* Fe3CoNi (space group R3m): MEAM (force field) second-order elastic constant C44 52.67 GPa, polycrystalline Poisson's ratio ν (Hill average) 0.350, longitudinal wave speed cL in a polycrystal 5.747 km s⁻¹, polycrystalline transverse sound velocity 2.764 km s⁻¹, ΘD (elastic) 409.7 K
* Ba2TaSnO6 (space group No. 123): MACE-MPA-0 (machine-learned potential) second-order elastic constant C44 66.92 GPa, polycrystalline Poisson's ratio ν (Hill average) 0.210, longitudinal wave speed cL in a polycrystal 5.131 km s⁻¹, polycrystalline transverse sound velocity 3.109 km s⁻¹, ΘD (elastic) 414.4 K
* Ta3Mn3Sn2 (space group No. 187): MACE-MPA-0 (machine-learned potential) second-order elastic constant C44 26.11 GPa, polycrystalline Poisson's ratio ν (Hill average) 0.357, longitudinal wave speed cL in a polycrystal 3.660 km s⁻¹, polycrystalline transverse sound velocity 1.726 km s⁻¹, ΘD (elastic) 223.8 K
* NiCu2Hg (space group No. 123): MACE-MPA-0 (machine-learned potential) second-order elastic constant C44 66.08 GPa, polycrystalline Poisson's ratio ν (Hill average) 0.333, longitudinal wave speed cL in a polycrystal 4.026 km s⁻¹, polycrystalline transverse sound velocity 2.014 km s⁻¹, ΘD (elastic) 279.6 K